When cyclo[C(C)CCHCHCH]* → CCHCHCHCC* on Ru(0001) is calculated with harmonic transition-state theory on RPBE//rev-vdW-DF2, the log10(k_1/s⁻¹), forward step, T = 200 °C is 9.3, the log10(k_1/s⁻¹), forward step, T = 300 °C is 10.2, the log10(k_1/s⁻¹), forward step, T = 400 °C is 10.8 and the log10 of the reverse rate constant in s⁻¹ at 300 °C is 5.7.
We ran harmonic transition-state theory on optB88-vdW//rev-vdW-DF2 on the reaction Mo(acac)* + O* → Mo(CH3C(O)CHC(CH2)O)* + OH* on Mo(111) (acac: acetylacetonate) (remark: the same calculation in rev-vdW-DF2 missed its lab check on barriers) and found that its lg(k_f/s⁻¹) at 200 °C, site-normalised, unit coverages is 4.7, its lg(k_f/s⁻¹) at 300 °C, site-normalised, unit coverages is 6.0, its lg(k_f/s⁻¹) at 400 °C, site-normalised, unit coverages is 7.0 and its log10 of the backward rate constant in site⁻¹ s⁻¹ at 300 °C and unit coverages is 6.2.